r2SCAN gives Au1 F4 K1 in I4/mcm, no. 140 an average self-force constant of K of 46 N/m, an average self-force constant of Au of 581 N/m and an average self-force constant of F of 142 N/m.
r2SCAN gives Ba2 Mo1 O5 in Pna2₁, no. 33 an average self-force constant of Ba of 99 N/m, an average self-force constant of Mo of 659 N/m and an average self-force constant of O of 188 N/m.
r2SCAN predicts that Be1 P4 Si2 Zn1 in I4̄, no. 82 has an average self-force constant of Be of 131 N/m, an average self-force constant of Zn of 135 N/m, an average self-force constant of Si of 254 N/m and an average self-force constant of P of 219 N/m.
r2SCAN gives O4 Sr1 U1 in R3̄m, no. 166 an average self-force constant of Sr of 138 N/m, an average self-force constant of U of 522 N/m and an average self-force constant of O of 174 N/m.
r2SCAN gives Co3 Ta1 in R3̄m, no. 166 an average self-force constant of Ta of 187 N/m and an average self-force constant of Co of 170 N/m.
r2SCAN gives La3BiO7 in Cmcm an average self-force constant of La of 174 N/m, an average self-force constant of Bi of 478 N/m and an average self-force constant of O of 140 N/m.
r2SCAN+U predicts that sillenite-type Bi₁₂VO₂₀ has an average self-force constant of Bi of 198 N/m, an average self-force constant of V of 713 N/m and an average self-force constant of O of 145 N/m.
r2SCAN predicts that omega-phase Zr has an average self-force constant of Zr of 104 N/m.
r2SCAN predicts that Li₆MgCl₈ Suzuki phase has an average self-force constant of Li of 24 N/m, an average self-force constant of Mg of 105 N/m and an average self-force constant of Cl of 58 N/m.
r2SCAN+rVV10 predicts that La2 Se4 Sr1 in Fd3̄m, no. 227 has an average self-force constant of Sr of 74 N/m, an average self-force constant of La of 113 N/m and an average self-force constant of Se of 78 N/m.
r2SCAN gives Ca1 Nb2 O11 P2 in C2/c, no. 15 an average self-force constant of Ca of 123 N/m, an average self-force constant of Nb of 513 N/m, an average self-force constant of P of 980 N/m and an average self-force constant of O of 311 N/m.
r2SCAN+U gives Fe1 Ir1 O5 Sr1 in P1̄, no. 2 an average self-force constant of Sr of 114 N/m, an average self-force constant of Fe of 315 N/m, an average self-force constant of Ir of 628 N/m and an average self-force constant of O of 210 N/m.
r2SCAN gives Ni1 Si3 Sr1 in I4mm, no. 107 an average self-force constant of Sr of 116 N/m, an average self-force constant of Ni of 154 N/m and an average self-force constant of Si of 114 N/m.
r2SCAN+rVV10 predicts that K2 Np1 S6 Sc2 in C2/m, no. 12 has an average self-force constant of K of 37 N/m, an average self-force constant of Sc of 132 N/m, an average self-force constant of Np of 231 N/m and an average self-force constant of S of 106 N/m.
r2SCAN gives F7 In1 Sr2 in P2₁/c, no. 14 an average self-force constant of Sr of 123 N/m, an average self-force constant of In of 319 N/m and an average self-force constant of F of 98 N/m.
r2SCAN+rVV10 gives ordered Hg₀.₂₅Zn₀.₇₅Se in Pmn2₁, no. 31 an average self-force constant of Hg of 75 N/m, an average self-force constant of Zn of 99 N/m and an average self-force constant of Se of 135 N/m.